{"compound": "Ga2NiRuLa", "space_group": "No. 129", "system": "neutral ruthenium-on-gallium antisite defect (Ru_Ga) (5-fold site), supercell size: 30 atoms", "method": "HISS", "electronic density of states near the Fermi level (within about 0.4 eV) [states/eV per atom]": 0.451}
{"compound": "AlAu2Y3", "space_group": "No. 123", "system": "neutral aluminum-on-gold antisite defect (Al_Au), supercell size: 24 atoms", "method": "r²SCAN+SOC", "electronic density of states near the Fermi level (within about 0.4 eV) [states/eV per atom]": 0.527}
{"compound": "Ga12FeMn", "space_group": "No. 38", "system": "neutral gallium vacancy (V_Ga) (next to 2 Fe and 9 Ga), supercell size: 28 atoms", "method": "optB86b-vdW", "electronic density of states near the Fermi level (within about 0.4 eV) [states/eV per atom]": 0.393}
{"compound": "NiMoB2", "space_group": "No. 62", "system": "neutral nickel-on-molybdenum antisite defect (Ni_Mo), supercell size: 32 atoms", "method": "r2SCAN", "electronic density of states near the Fermi level (within about 0.4 eV) [states/eV per atom]": 0.344}
{"compound": "SnNb4C2P", "space_group": "No. 187", "method": "PBEsol", "electronic density of states near the Fermi level (within about 0.4 eV) [states/eV per atom]": 0.422}
{"compound": "Ba4Mg5La", "space_group": "P4/mmm", "method": "PBEsol", "electronic density of states near the Fermi level (within about 0.4 eV) [states/eV per atom]": 0.994}
{"compound": "NbHf5N6", "space_group": "No. 155", "system": "neutral niobium-on-hafnium antisite defect (Nb_Hf) (site 2 of 2), supercell size: 48 atoms", "method": "PBEsol", "electronic density of states near the Fermi level (within about 0.4 eV) [states/eV per atom]": 0.289}
{"compound": "ordered Ta0.6Nb0.4N", "space_group": "No. 187", "system": "neutral tantalum-on-niobium antisite defect (Ta_Nb), supercell size: 40 atoms", "method": "vdW-DF", "electronic density of states near the Fermi level (within about 0.4 eV) [states/eV per atom]": 0.107}
{"compound": "BiTiHf", "space_group": "No. 62", "method": "PBEsol", "electronic density of states near the Fermi level (within about 0.4 eV) [states/eV per atom]": 0.813}
{"compound": "LaCu2Zn10", "space_group": "P-1", "system": "neutral Cu vacancy, 26-atom cell", "method": "BEEF-vdW", "electronic density of states near the Fermi level (within about 0.4 eV) [states/eV per atom]": 0.379}
{"compound": "delafossite CoPdO2", "system": "neutral carbon in an interstitial position (C_i), supercell size: 28 atoms", "method": "HSE06", "electronic density of states near the Fermi level (within about 0.4 eV) [states/eV per atom]": 0.106}
{"compound": "CdI2-type hafnium ditelluride", "system": "tin atom occupying a tellurium lattice site (Sn_Te), substitution level 1/18", "method": "HSE06+D3(BJ)", "electronic density of states near the Fermi level (within about 0.4 eV) [states/eV per atom]": 0.245}